Computed values

Within HISS, the cubic TiRu₂Si(110) surface in Fm3̄m (14.7 Å thick film) (remark: doubtful: it includes the strain energy of another functional's geometry) is found to have a surface energy of 3.20 J/m². Within MS-PBEl, the (110) surface of TiIrZnGa in F-43m (10.8 Å film) (remark: doubtful: it includes the strain energy of another functional's geometry) is found to have a surface energy of 1.64 J/m². Within N12, the (010) surface of Mg2C3 in C2/m (9.3 Å film) is found to have a surface energy of 0.69 J/m². Within r2SCAN+D3(BJ)-ATM, the trigonal Zr₃MoAl₂N₂(112̄0) surface in P3m1 (7.9 Å thick film) is found to have a surface energy of 2.01 J/m². the trigonal HfNbCN(112̄0) surface in P3m1 (7.8 Å thick film) was studied in DFT-PBEsol, where its surface energy equals 3.27 J/m². Within BEEF-vdW, the monoclinic Pt₃Au₂Cu₄(100) surface in C2/m (8.0 Å thick film) (remark: doubtful: it includes the strain energy of another functional's geometry) is found to have a surface energy of 1.44 J/m². Within PBEsol+SOC, the tetragonal U₂Ru₂Sn(100) surface in P4/mbm (7.5 Å thick film) (remark: doubtful: it includes the strain energy of another functional's geometry) is found to have a surface energy of 1.86 J/m². Within SevenNet-l3i5 (machine-learned potential), the (110) surface of HfNi2Ga in Fm-3m (8.5 Å film) is found to have a surface energy of 1.32 J/m². the monoclinic Pd₅Al₆(110) surface in C2/m (11.0 Å thick film) was studied in DFT (r2SCAN), where its surface energy equals 1.67 J/m². Within hybrid DFT (HSE06), the tetragonal CaNi₄Sn₂(101) surface in I4/mcm (5.4 Å thick film) (remark: doubtful: it includes the strain energy of another functional's geometry) is found to have a surface energy of 1.31 J/m². The (110) surface of LuZn2 in Imma (7.3 Å film) was studied in DFT-PBEsol, where its surface energy equals 1.58 J/m². Within hybrid DFT (HSE06), the (010) surface of Ba4Sr3Ca2 in C2/m (10.0 Å film) (remark: doubtful: it includes the strain energy of another functional's geometry) is found to have a surface energy of 0.34 J/m². Within hybrid DFT (HSE06), the hexagonal CaY₃(112̄0) surface in P6̄m2 (7.2 Å thick film) (remark: doubtful: it includes the strain energy of another functional's geometry) is found to have a surface energy of 0.86 J/m². the tetragonal AuAlS₂(101) surface in P4₂/m (8.3 Å thick film) was studied in DFT (r2SCAN), where its surface energy equals 0.40 J/m². The (11-20) surface of Cd3Zn2S2Se3 in R3m (8.2 Å film) was studied in DFT (r2SCAN), where its surface energy equals 0.34 J/m². Within DFT (r2SCAN), the rhombohedral Sn₄GeTe₅(112̄0) surface in R3̄m (8.8 Å thick film) (remark: doubtful: it includes the strain energy of another functional's geometry) is found to have a surface energy of 0.21 J/m². Within DFT (LDA), the (10-10) surface of Ti5Si in R32 (4.3 Å film) (remark: doubtful: it includes the strain energy of another functional's geometry) is found to have a surface energy of 2.10 J/m². the orthorhombic RuN₂(100) surface in Pnnm (10.2 Å thick film) was studied in DFT-PBEsol, where its surface energy equals 2.55 J/m². Within PET-OMAD-S (machine-learned potential), the tetragonal Li₂SrGeS₄(100) surface in I4̄2m (6.5 Å thick film) is found to have a surface energy of 0.41 J/m². Within DFT (r2SCAN), the hexagonal SrRuGe₃(112̄0) surface in P6₃/mmc (12.3 Å thick film) is found to have a surface energy of 1.05 J/m². Within r2SCAN+rVV10, the (010) surface of CrPdAs in Pnma (5.7 Å film) is found to have a surface energy of 1.50 J/m². Within TM, the orthorhombic Ca₃Rh(100) surface in Pnma (7.6 Å thick film) (remark: doubtful: it includes the strain energy of another functional's geometry) is found to have a surface energy of 0.66 J/m². The (10-10) surface of TaNbW4 in P-3m1 (11.7 Å film) was studied in DFT-PBEsol, where its surface energy equals 3.67 J/m². the tetragonal In₄GaNAs₄(100) surface in I4̄ (9.1 Å thick film) was studied in PET-OMat-S (machine-learned potential), where its surface energy equals 0.70 J/m².